mBEEF run on monoclinic Mg2Cd4Se3Te3 (Cm, no. 8), Zn replacing Mg (Zn_Mg) (next to 3 Se and 1 Te), 1 out of 6 (remark: doubtful: it includes the strain energy of another functional's geometry) finished: substitution energy E_sub = 1.51 eV
mBEEF run on tetragonal NaPrO2 (I4_1/amd, no. 141) finished: net magnetic moment μ = 0.50 μ_B/atom
HSE06 run on Rh5PtAl6 (Cmmm), neutral Al vacancy (next to 6 Al, 2 Pt and 6 Rh), 36-atom cell, from the pure elements (remark: doubtful: it includes the strain energy of another functional's geometry) finished: ΔE_f = 2.37 eV
HISS run on monoclinic Ta2TiO6 (C2/m, no. 12) finished: largest atomic spin magnetic moment = 0.898 μ_B
r2SCAN run on tetragonal Zr2Ge(101) slab (I4/mcm, no. 140), 4.2 Å slab finished: surface formation energy = 1.89 J/m2
PBEsol run on monoclinic GaAl2Sb3 (P2, no. 3), Pb replacing Ga (Pb_Ga), 1 out of 4 finished: substitution energy E_sub = 1.06 eV
PBEsol+DMFT run on rhombohedral CaLa2CoO6 (R-3, no. 148) finished: max. long-lived d moment (PM state) = 1.005 μ_B, maximum instantaneous local moment of a d shell = 1.542 μ_B
MACE-MPA-0 (machine-learned potential) run on monoclinic La2Ru2Ga2C (C2/m, no. 12) finished: frequency of the lowest Γ-point optical mode (negative values denote imaginary frequencies) = 72.99 cm^-1
LDA run on In2Al5P2As5 (R3m), S substituting for P (next to 1 Al and 3 In), 25% S finished: calculated gap between the highest occupied and lowest unoccupied levels = 0.000 eV
SCAN+rVV10 run on Ti2Nb2CN3 (P4mm), neutral C-on-N antisite (site 3 of 3), 32-atom cell finished: electronic density of states near the Fermi level (within about 0.4 eV) = 0.404 states/eV per atom
HSE06 run on wolframite-type scandium tantalate, Se replacing Sc (Se_Sc), 1 out of 4 (remark: doubtful: the result may have an error that comes from the set-up or the analysis) finished: largest atomic spin magnetic moment = 0.273 μ_B
MACE-MPA-0 (machine-learned potential) run on trigonal RhGe4 (P3_121, no. 152), Al replacing Ge (Al_Ge) (site 1 of 3), 1 out of 24 finished: substitution energy E_sub = -0.57 eV
HSE06 run on triclinic CsHS2O7 (P-1, no. 2) finished: calculated direct band gap = 7.436 eV
r2SCAN+SOC run on Sc2NO (R-3m), W substituting for Sc, 1 in 26 finished: substitution energy E_sub = 4.77 eV
r2SCAN run on Fe6IrGa (R-3m), Cd substituting for Ga, 1 in 4 finished: electronic density of states near the Fermi level (within about 0.4 eV) = 0.484 states/eV per atom, spin polarisation in the vicinity of the Fermi level = -24.43 %, total spin moment m_s of the cell = 67.83 μ_B, largest atomic spin magnetic moment = 2.921 μ_B
rev-vdW-DF2 run on cubic LuB12 (lutetium dodecaboride) (Fm-3m, no. 225), (001) slab, 7.4 Å slab finished: electronic density of states near the Fermi level (within about 0.2 eV) = 0.262 states/eV per atom
r2SCAN+D3(BJ) run on triclinic La4Pd2Ag5 (P-1, no. 2), neutral vacancy on the Ag sublattice (V_Ag) (site 3 of 3), simulation box of 33 atoms finished: electronic density of states near the Fermi level (within about 0.4 eV) = 0.669 states/eV per atom
r2SCAN run on monoclinic Cu2ZnSiSTe3 (Cm, no. 8), Cd replacing Zn (Cd_Zn), 1 out of 4 finished: unit-cell edge length a = 8.217 Å, lattice constant b = 8.298 Å, c = 7.015 Å, average nearest-neighbor distance at the 4-coordinate dopant site = 2.748 Å, change in average atomic volume = 1.428 %
r2SCAN+rVV10 run on trigonal In5GaSe3S3 (P3m1, no. 156), Te replacing Se (Te_Se) (site 3 of 3), Te doping level: 16.7% finished: calculated gap between the highest occupied and lowest unoccupied levels = 0.178 eV
MACE-MPA-0 (machine-learned potential) run on tetragonal Co3Al2Si (P4/mmm, no. 123) finished: mean atomic volume = 11.2 A^3/atom
r2SCAN+SOC run on β-molybdenum digermanide (I4/mmm, no. 139), Pb replacing Mo (Pb_Mo), Pb doping level: 6.25% finished: electronic density of states near the Fermi level (within about 0.4 eV) = 0.288 states/eV per atom
r2SCAN+rVV10 run on monoclinic RbCrCl3 (C2/c, no. 15) (remark: not the ground state) finished: largest atomic spin magnetic moment = 3.576 μ_B
PET-OMAD-S (machine-learned potential) run on monoclinic ordered Sn0.1Si0.9 (Cm, no. 8), In replacing Si (In_Si) (site 4 of 5), 1 out of 45 finished: substitution energy E_sub = 0.77 eV
r2SCANh run on tetragonal In2Al2PAs3 (P-4m2, no. 115), neutral In-on-Al antisite (In_Al), simulation box of 32 atoms finished: calculated largest gap near E_F = 1.809 eV, calculated gap between the highest occupied and lowest unoccupied levels = 1.809 eV